DFT results

Co3VSc2 (P63/mmc) was studied in r2SCAN, where its interband ε2 (0.5 eV) equals 73, its interband ε2 (0.75 eV) equals 44, its interband ε2 (1 eV) equals 40, its interband ε2 (1.25 eV) equals 35, its interband ε2 (1.5 eV) equals 29 and its interband ε2 (2 eV) equals 29.
Within r2SCAN+rVV10, VSe2 (P21/m) is found to have a volume of 21 Å³/atom.
ErIBr2 (C2/m) was studied in r2SCAN+rVV10, where its mean electron mass equals 0.82 m_e.
VGaMgO4 (P41) was studied in r2SCAN+U, where its mean Bader basin volume (Mg) equals 5.3 Å³, its mean Bader basin volume (Ga) equals 6.9 Å³, its mean Bader basin volume (V) equals 7.9 Å³ and its mean Bader basin volume (O) equals 13.5 Å³.
Within r2SCAN, CaTiGeO5 (C2/c) is found to have an electrons per atom (filled shells, O 2p) of 5.0 and a band centre from the valence band top (filled shells, O 2p) of -2.15 eV.
Within r2SCAN, CdCeAsN (P4/nmm) is found to have a hole mass (in the ab plane) of 0.33 m_e and a hole mass (along c) of 0.67 m_e.
Within HSE06, Ba6Se5S (C2/m) is found to have a computed least direct gap of 3.06 eV, a computed band gap with spin-orbit coupling of 2.70 eV and a computed least direct gap with spin-orbit coupling of 2.89 eV.
Within r2SCAN+rVV10, CuBa2Br6 (P21/c) is found to have a magnetisation of 0.041 T.
Within r2SCAN+U, CuAm2S2O14Te2 (P-1) is found to have a nearest neighbours (S–O) of 1.46 Å, a nearest neighbours (Te–O) of 1.89 Å, a nearest neighbours (Cu–O) of 1.95 Å and a nearest neighbours (Am–O) of 2.36 Å.
Within r2SCAN, ZnTiHfC (R3m) is found to have an energy of formation of -0.6 eV/atom.
Within r2SCAN, InScY2S6 (R3) is found to have an electrons per atom (filled shells, Y 4d) of 1.6, an electrons per atom (filled shells, Sc 3d) of 1.6, an electrons per atom (filled shells, In 5s) of 0.9, a band centre from the valence band top (filled shells, In 5s) of -6.02 eV, an electrons per atom (filled shells, In 5p) of 1.5 and an electrons per atom (filled shells, S 3p) of 4.8.
C18H20N6O6 (P-1) was studied in r2SCAN+rVV10, where its nearest neighbours (H–N) equals 1.02 Å, its nearest neighbours (C–H) equals 1.08 Å, its nearest neighbours (O–N) equals 1.25 Å, its nearest neighbours (C–N) equals 1.33 Å and its nearest neighbours (C–C) equals 1.36 Å.
Within r2SCAN, Hf4C2SbS (P-6m2) is found to have a width of hyperbolic range of 0.00 eV and a mean interband ε2 from 800 to 2500 nm of 34.
Within r2SCAN, Sr2Ni3Ge2 (Pmma) is found to have a states at the Fermi level of 0.61 per eV per atom.
Within r2SCAN+U+rVV10, MoF4 (P42/mnm) is found to have a volume of 13 Å³/atom.
Within r2SCAN, InAg4Cu (P4/mmm) is found to have a resistivity times mean free path along worst axis of 10.9 ×10⁻¹⁶ Ω m².
Within HSE06, AuAgPt2 (R-3m) is found to have a computed band gap of 0.0 eV.
Within r2SCAN, Al3PtPd3Si (R3) is found to have an interband ε2 (3 eV) of 16 and an interband ε2 (5 eV) of 6.7.
Within r2SCAN+rVV10, C10H8Cu3I3N2S (P-1) is found to have a nearest neighbours (H–C) of 1.08 Å, a nearest neighbours (N–C) of 1.34 Å, a nearest neighbours (C–C) of 1.36 Å, a nearest neighbours (C–S) of 1.74 Å, a nearest neighbours (N–Cu) of 2.02 Å and a nearest neighbours (Cu–S) of 2.27 Å.
Within r2SCAN+rVV10, In2Se (P-3m1) is found to have a bulk modulus of 36 GPa.
SnMgSb (P21/m) was studied in r2SCAN+rVV10, where its states at the Fermi level equals 0.24 per eV per atom.
GaCu2Mg2 (Immm) was studied in r2SCAN, where its interband ε2 (0.5 eV) equals 46, its interband ε2 (0.75 eV) equals 64, its interband ε2 (1 eV) equals 39, its interband ε2 (1.25 eV) equals 26, its interband ε2 (1.5 eV) equals 18 and its interband ε2 (2 eV) equals 8.5.
Within r2SCAN+U, MoTlF6 (C2/m) is found to have a sizes of spin moments (with spin-orbit coupling, Mo) of 0.53 μB and a net spin moment (with spin-orbit coupling) of 0.99 μB per formula unit.
Within r2SCAN shifted to the HSE06 gap+SOC, Na2BiInS4 (P2/m) is found to have a refractive index at 589 nm (nearly perpendicular to the ab plane) of 2.79, a refractive index at 589 nm (along b) of 3.13 and a refractive index at 589 nm (at 4° from a) of 3.17.
Within r2SCAN+rVV10, Cs2NaTbCl6 (Fm-3m) (remark: 4f levels left out) is found to have an energy above hull of 0.0 meV/atom and a density of 3.62 g/cm³.
Within r2SCAN, Ti5Cs2O11 (C2/m) is found to have a distance to the next valence band of 0.00 eV.
Within r2SCAN+U, TlYPuCl6 (P-31c) is found to have a field gradient Vzz (Tl) of 0.58 ×10²¹ V/m², a field gradient's asymmetry (Tl) of 0.00, a field gradient Vzz (Y) of 0.054 ×10²¹ V/m², a field gradient's asymmetry (Y) of 0.00, a field gradient Vzz (Cl) of -3.68 ×10²¹ V/m² and a field gradient's asymmetry (Cl) of 0.61.
Within r2SCAN, Rh8HfSb2 (Immm) is found to have a resistivity times mean free path along worst axis of 26.2 ×10⁻¹⁶ Ω m².
Within r2SCAN shifted to the HSE06 gap, ThCu2Ca2S5 (C2/m) is found to have a refractive index at long wavelengths of 2.54, an electronic permittivity of 6.44, a refractive index at 589 nm of 2.78, a birefringence at long wavelengths of 0.124, a birefringence at 589 nm of 0.162 and an onset of direct absorption at 1 per μm of 1.92 eV.
Within r2SCAN, Li4Si2H (Cmmm) is found to have a field gradient Vzz (Si) of -1.46 ×10²¹ V/m², a field gradient's asymmetry (Si) of 0.50, a field gradient Vzz (H) of 0.15 ×10²¹ V/m², a field gradient's asymmetry (H) of 0.43, a quadrupole coupling size (H) of 0.010 MHz and a highest NQR line (H) of 0.009 MHz.
Within r2SCAN+rVV10, Y3ScSe6 (R-3) is found to have a mean Bader charge (Y) of 1.98 e, a mean Bader charge (Sc) of 1.82 e and a mean Bader charge (Se) of -1.30 e.
Within r2SCAN, CdPu4O12 (C2/m) is found to have a volume of 16 Å³/atom.